First-principles data

Formula & Symmetry & Functional & Electron effective mass m* [m0] \\
\hline
Ga$_{8}$AsP$_{3}$Sb$_{4}$ & C2, monoclinic & r²SCAN & 0.07 \\